{"compound": "Si2N2O", "system": "(010) film, about 8 Å thick, with P for the outermost N", "method": "PBE+D3", "E_vac − E_VBM [eV]": 5.48}